Compound, Symmetry, Functional, Formation energy [eV per atom]
In2AlAs2Sb, I-4m2, PW91, -0.26
TaCo2As, "I41/amd, #141", DFT-PBE, -0.22
Cd3SiO, "Pm-3m, #221", SevenNet-l3i5 (machine-learned potential), 0.00
ordered AlAs0.2Sb0.8, "R3m, #160", DFT-PBEsol, -0.15